{"formula": "Al5P4Sb", "sg": "Cm", "case": "neutral P interstitial, 30-atom cell", "xc": "TASK", "calculated gap between filled and empty levels [eV]": 0.000}
{"formula": "orthorhombic RuY3Ba(001) slab", "sg": "Pmma, orthorhombic", "case": "film thickness 19.9 Å", "xc": "HISS", "calculated band gap [eV]": 0.00}